With r2SCAN+rVV10, we obtain for the reaction O-H* + HfCl4 → O-HfCl3* + HCl at a full inhibitor layer of CF3COOH (bound by CF3COOH + OH* → C2O2F3* + H2O; 3.4 per nm²) on a-SiO2 (4.1 OH/nm²) (1.45 nm² of surface per supercell) (remark: one patch of a glass that a learned potential made; the slab has a lower form) an atoms-in-molecules (AIM) charge of the reacting O atom at the transition state of -1.53 e, an atoms-in-molecules (AIM) charge of the reacting H atom at the transition state of 0.41 e, an atoms-in-molecules (AIM) charge of the reacting Hf atom at the transition state of 2.53 e and an atoms-in-molecules (AIM) charge of the reacting Cl atom at the transition state of -0.39 e. Calculations on the reaction [C2H3O2]* + Mo(CO)6 → [C2H3O2]Mo(CO)5* + CO at a full inhibitor layer of acetic acid (bound by AcOH + OH* → C2H3O2* + H2O; 5.4 per nm²) on a-Al2O3 (7.2 OH/nm²) (1.11 nm² of surface per supercell) with r2SCAN+rVV10 (remark: one patch of a glass that a learned potential made; the reference layer relaxed to a lower form; the slab has a lower form) yield an atoms-in-molecules (AIM) charge of the reacting O atom at the transition state of -1.26 e, an atoms-in-molecules (AIM) charge of the reacting Mo atom at the transition state of 1.44 e and an atoms-in-molecules (AIM) charge of the reacting C atom at the transition state of 1.18 e. Calculations on the reaction O-[C3H9Si]* + MoCl5 → O-MoCl4* + [C3H9Si]Cl at a full inhibitor layer of (dimethylamino)trimethylsilane (bound by SiMe3(NMe2) + H* → SiC3H9* + C2H7N; 2.0 per nm²), less one molecule per cell, on β-Si3N4(0001) with 6.0 OH/nm² and 6.0 NH/nm² (1.50 nm² of surface per supercell) with r2SCAN+rVV10 (remark: an unconfirmed saddle; the slab has a lower form) yield an atoms-in-molecules (AIM) charge of the reacting O atom at the transition state of -1.52 e, an atoms-in-molecules (AIM) charge of the reacting Si atom at the transition state of 2.90 e, an atoms-in-molecules (AIM) charge of the reacting Mo atom at the transition state of 1.91 e and an atoms-in-molecules (AIM) charge of the reacting Cl atom at the transition state of -0.71 e. With r2SCAN+rVV10, we obtain for the reaction Ru(tmm)(CO)3 → Ru(tmm)(CO)2* + CO (Ru(tmm)(CO)3 = tricarbonyl(trimethylenemethane)ruthenium) at a full inhibitor layer of acetylacetone (enol) (bound by Hacac + OH* → C5H7O2* + H2O; 2.0 per nm²) on a-TiO2 (4.1 OH/nm²) (1.46 nm² of surface per supercell) (remark: an unconfirmed saddle; one patch of a glass that a learned potential made) an atoms-in-molecules (AIM) charge of the reacting O atom at the transition state of -1.17 e, an atoms-in-molecules (AIM) charge of the reacting Ru atom at the transition state of 0.90 e and an atoms-in-molecules (AIM) charge of the reacting C atom at the transition state of 1.15 e. Calculations on the reaction O-H* + Ru(EtCp)2 → O-Ru(EtCp)* + EtCpH (Ru(EtCp)2 = bis(ethylcyclopentadienyl)ruthenium) at a full inhibitor layer of trimethoxy(propyl)silane (bound by Si(nPr)(OMe)3 + H* → SiC5H13O2* + CH4O; 2.5 per nm²), less one molecule per cell, on a-HfO2 (6.7 OH/nm²) (1.19 nm² of surface per supercell) with r2SCAN+rVV10 (remark: a surface atom is drawn up, over an unknown barrier; an unconfirmed saddle; one patch of a glass that a learned potential made) yield an atoms-in-molecules (AIM) charge of the reacting O atom at the transition state of -1.19 e, an atoms-in-molecules (AIM) charge of the reacting H atom at the transition state of 0.35 e, an atoms-in-molecules (AIM) charge of the reacting Ru atom at the transition state of 0.85 e and an atoms-in-molecules (AIM) charge of the reacting C atom at the transition state of -0.17 e. With r2SCAN+rVV10, we obtain for the reaction [C4H9O3P]H* + MoCl5 → [C4H9O3P]MoCl4* + HCl at a full inhibitor layer of butylphosphonic acid (bound by BuPO3H2 + OH* → PC4H10O3* + H2O; 4.7 per nm²) on amorphous Ta2O5 with 4.7 OH per nm² (1.27 nm² cell) (remark: an unconfirmed saddle; one patch of a glass that a learned potential made; the slab has a lower form) an atoms-in-molecules (AIM) charge of the reacting O atom at the transition state of -1.34 e, an atoms-in-molecules (AIM) charge of the reacting H atom at the transition state of 0.53 e, an atoms-in-molecules (AIM) charge of the reacting Mo atom at the transition state of 2.17 e and an atoms-in-molecules (AIM) charge of the reacting Cl atom at the transition state of -0.47 e. Calculations on the reaction [C5H6O2]H* + HfCl4 → [C5H6O2]HfCl3* + HCl at a full inhibitor layer of acetylacetone (enol) (bound by Hacac → C5H7O2* + ½ H2; 2.5 per nm²) on bare Ru(0001) (1.57 nm² cell) with r2SCAN+rVV10 yield an atoms-in-molecules (AIM) charge of the reacting O atom at the transition state of -1.26 e, an atoms-in-molecules (AIM) charge of the reacting H atom at the transition state of 0.42 e, an atoms-in-molecules (AIM) charge of the reacting Hf atom at the transition state of 2.53 e and an atoms-in-molecules (AIM) charge of the reacting Cl atom at the transition state of -0.41 e.